{"compound": "ferruccite (NaBF4)", "system": "(100) face, film 3.4 angstroms in thickness", "method": "LDA", "calculated band gap [eV]": 7.67}
{"compound": "FeLa2MgSe6", "space_group": "R-3", "method": "HSE06", "calculated band gap [eV]": 0.00}
{"compound": "ordered ZnSn0.5Ge0.5As2", "space_group": "C2", "method": "sX-LDA", "calculated band gap [eV]": 0.70}
{"compound": "Co3RhMn4(100)", "space_group": "I4/mmm", "system": "film 8.1 angstroms in thickness", "method": "HSE06", "calculated band gap [eV]": 0.00}
{"compound": "Ir4LaGe6", "system": "thin (001)-oriented layer, about 9 Å thick, orientation given in the ordered crystal's axes, with silicon in place of the outermost germanium", "method": "HSE12s+SOC", "calculated band gap [eV]": 0.00}
{"compound": "Lu5Ir2", "space_group": "C2/c", "system": "(001) surface, 7.0 Å film", "method": "HSE06", "calculated band gap [eV]": 0.00}
{"compound": "PdSr2(100)", "space_group": "I4/mcm", "system": "film 11.1 angstroms in thickness", "method": "HISS", "calculated band gap [eV]": 0.00}
{"compound": "La2ZnSi", "space_group": "P21/m", "system": "(010) surface, 6.2 Å film", "method": "HSE06", "calculated band gap [eV]": 0.00}